DFT results

intermetallic LaHfIr2 (Cmcm) | r²SCAN+rVV10 | E_form -0.84 eV/atom